{"compound": "magnesium gallium nitride MgGa2N2", "space_group": "R-3m, No. 166", "method": "DFT-r2SCAN", "shear modulus [GPa]": 108, "Young's modulus [GPa]": 262}
{"compound": "LiZnPSe4", "space_group": "I-4, No. 82", "method": "r2SCAN+rVV10", "shear modulus [GPa]": 14, "Young's modulus [GPa]": 36}
{"compound": "ZrBeB", "space_group": "P63/mmc", "method": "DFT-r2SCAN", "shear modulus [GPa]": 158, "Young's modulus [GPa]": 365}
{"compound": "Nb4C3S2", "space_group": "P-3m1, No. 164", "method": "r2SCAN+rVV10", "shear modulus [GPa]": 70, "Young's modulus [GPa]": 173}
{"compound": "Cs6Ta5ReOCl4F30", "space_group": "P1", "method": "r2SCAN+rVV10", "shear modulus [GPa]": 6, "Young's modulus [GPa]": 15}
{"compound": "gold vanadium oxide AuVO3", "space_group": "Fmmm, No. 69", "method": "DFT-r2SCAN", "shear modulus [GPa]": 15, "Young's modulus [GPa]": 39}
{"compound": "mercury telluride HgTe2", "space_group": "P3221, No. 154", "method": "r2SCAN+rVV10", "shear modulus [GPa]": 14, "Young's modulus [GPa]": 34}
{"compound": "Fe-In-Ga compound FeInGa2", "space_group": "P21/c, No. 14", "method": "r2SCAN+rVV10", "shear modulus [GPa]": 67, "Young's modulus [GPa]": 167}
{"compound": "Sc5Si2S3", "space_group": "Pmmn, No. 59", "method": "DFT-r2SCAN", "shear modulus [GPa]": 65, "Young's modulus [GPa]": 161}
{"compound": "Ag2ZnGeS4", "space_group": "I-42m, No. 121", "method": "DFT-r2SCAN", "shear modulus [GPa]": 21, "Young's modulus [GPa]": 56}
{"compound": "BiInO2", "space_group": "P63/mmc", "method": "r2SCAN+rVV10", "shear modulus [GPa]": 41, "Young's modulus [GPa]": 111}
{"compound": "Cu2GaAlO4", "space_group": "P-3m1", "method": "r2SCAN+U", "shear modulus [GPa]": 72, "Young's modulus [GPa]": 189}
{"compound": "Cu2B2Se3S", "space_group": "C2, No. 5", "method": "DFT-r2SCAN", "shear modulus [GPa]": 57, "Young's modulus [GPa]": 144}
{"compound": "CsIn2SbAs", "space_group": "Pnma, No. 62", "method": "r2SCAN+rVV10", "shear modulus [GPa]": 19, "Young's modulus [GPa]": 49}
{"compound": "barium indium niobium oxide BaInNb2O6", "space_group": "Fm-3m, No. 225", "method": "DFT-r2SCAN", "shear modulus [GPa]": 101, "Young's modulus [GPa]": 257}
{"compound": "ZnP2N4", "space_group": "R-3, No. 148", "method": "DFT-r2SCAN", "shear modulus [GPa]": 108, "Young's modulus [GPa]": 280}
{"compound": "Gd-Fe-Ni compound GdFeNi4", "space_group": "Pmma, No. 51", "method": "DFT-r2SCAN", "shear modulus [GPa]": 71, "Young's modulus [GPa]": 183}
{"compound": "tantalum cadmium carbide Ta2CdC", "space_group": "P63/mmc, No. 194", "method": "DFT-r2SCAN", "shear modulus [GPa]": 97, "Young's modulus [GPa]": 246}
{"compound": "BeB2ON2", "space_group": "Cmc21", "method": "DFT-r2SCAN", "shear modulus [GPa]": 281, "Young's modulus [GPa]": 649}
{"compound": "CaNiSi2O6 clinopyroxene", "method": "r2SCAN+U", "shear modulus [GPa]": 70, "Young's modulus [GPa]": 176}
{"compound": "zirconium nickel aluminum nitride Zr3NiAl2N", "space_group": "Fd-3m, No. 227", "method": "DFT-r2SCAN", "shear modulus [GPa]": 115, "Young's modulus [GPa]": 278}
{"compound": "Bi2Cu3PdO7", "space_group": "P2/m", "method": "DFT-r2SCAN", "shear modulus [GPa]": 30, "Young's modulus [GPa]": 84}
{"compound": "scandium hafnium telluride Sc3HfTe4", "space_group": "P-3m1, No. 164", "method": "DFT-r2SCAN", "shear modulus [GPa]": 34, "Young's modulus [GPa]": 88}
{"compound": "Ti3GeO8", "space_group": "P-4m2", "method": "r2SCAN+U", "shear modulus [GPa]": 60, "Young's modulus [GPa]": 164}
{"compound": "copper magnesium aluminum sulfide Cu24MgAl7S32", "space_group": "P-43m, No. 215", "method": "DFT-r2SCAN", "shear modulus [GPa]": 25, "Young's modulus [GPa]": 69}
{"compound": "BaAg2GeS4", "space_group": "I222, No. 23", "method": "DFT-r2SCAN", "shear modulus [GPa]": 18, "Young's modulus [GPa]": 47}
{"compound": "ordered Hf0.5Zr0.5O2", "space_group": "P2/c, No. 13", "method": "DFT-r2SCAN", "shear modulus [GPa]": 73, "Young's modulus [GPa]": 192}
{"compound": "B4CN2", "space_group": "Imma, No. 74", "method": "DFT-r2SCAN", "shear modulus [GPa]": 322, "Young's modulus [GPa]": 728}
{"compound": "bismuth tin telluride BiSnTe", "space_group": "P-3m1, No. 164", "method": "DFT-r2SCAN", "shear modulus [GPa]": 29, "Young's modulus [GPa]": 71}
{"compound": "Zr2V3Al", "space_group": "P63/mmc", "method": "DFT-r2SCAN", "shear modulus [GPa]": 43, "Young's modulus [GPa]": 114}
{"compound": "scandium hafnium titanium nitride Sc5HfTi2N8", "space_group": "C2/m, No. 12", "method": "DFT-r2SCAN", "shear modulus [GPa]": 186, "Young's modulus [GPa]": 443}
{"compound": "jacutingaite-type HgPd2Se3", "method": "DFT-r2SCAN", "shear modulus [GPa]": 20, "Young's modulus [GPa]": 53}